Simulation summary

1. InGaZnO4 quenched into the amorphous state at 3 K ps⁻¹, O atom (bonded to 2 In, 1 Ga and 1 Zn; 3.48 Å from the defect) at an O vacancy holding one H (charge +1; as H on metal; the missing O was bonded to 2 Ga and 1 Zn; nearest metals Ga at 1.8 Å, Ga at 2.0 Å, Zn at 2.7 Å, Zn at 2.9 Å and Zn at 3.2 Å): LAK on r2SCAN geometries (remark: such values missed their lab check; a learned potential made the glass; the sign means little, as η is near 1) ¹⁷O quadrupolar coupling constant C_Q -2.09 MHz